Computed values

1. AlMnHf (Amm2, orthorhombic): r2SCAN mass density 8.69 g/cc, E_compound − E_competing phases 1 meV atom⁻¹, cohesive energy 4.78 eV/atom, electronic DOS g(EF) 0.61 per eV per atom
2. Zr5CuSb3 (P63/mcm): r2SCAN mass density 7.85 g/cc, E_compound − E_competing phases -60 meV atom⁻¹, cohesive energy 5.20 eV/atom, electronic DOS g(EF) 0.48 per eV per atom
3. Co2BaGe2 (I4/mmm, tetragonal): r2SCAN mass density 6.59 g/cc, E_compound − E_competing phases 53 meV atom⁻¹, cohesive energy 4.18 eV/atom, electronic DOS g(EF) 0.29 per eV per atom
4. IrFe5 (P-62m, hexagonal): r2SCAN mass density 10.28 g/cc, E_compound − E_competing phases 189 meV atom⁻¹, cohesive energy 5.01 eV/atom, electronic DOS g(EF) 0.62 per eV per atom
5. CaMn3V4O12 (Im-3): r2SCAN mass density 4.98 g/cc, E_compound − E_competing phases 3 meV atom⁻¹, cohesive energy 5.80 eV/atom, electronic DOS g(EF) 0.48 per eV per atom
6. Cr3Al2CuS8 (R3m, rhombohedral): r2SCAN mass density 3.59 g/cc, E_compound − E_competing phases -4 meV atom⁻¹, cohesive energy 4.33 eV/atom
7. NiSr6 (Cmcm, orthorhombic): PBEsol mass density 3.15 g/cc, E_compound − E_competing phases 29 meV atom⁻¹, electronic DOS g(EF) 0.98 per eV per atom
8. Ba2FeO3Br (P4/nmm): r2SCAN+U+rVV10 mass density 5.85 g/cc, E_compound − E_competing phases -5 meV atom⁻¹
9. Ru3W (P-6m2, hexagonal): r2SCAN mass density 14.31 g/cc, E_compound − E_competing phases 131 meV atom⁻¹, cohesive energy 6.63 eV/atom, electronic DOS g(EF) 0.98 per eV per atom
10. ordered Ta0.5Nb0.5Tc (Fm-3m, cubic): r2SCAN mass density 12.20 g/cc, E_compound − E_competing phases 1 meV atom⁻¹, cohesive energy 7.23 eV/atom, electronic DOS g(EF) 0.28 per eV per atom
11. SnPt2Sb3 (P2_1, monoclinic): r2SCAN mass density 10.49 g/cc, E_compound − E_competing phases 46 meV atom⁻¹, cohesive energy 4.18 eV/atom, electronic DOS g(EF) 0.40 per eV per atom
12. NaAlH4 (I41/a): r2SCAN+rVV10 mass density 1.36 g/cc, E_compound − E_competing phases -9 meV atom⁻¹, cohesive energy 2.59 eV/atom; vs experiment: density = 1.251 g/cm³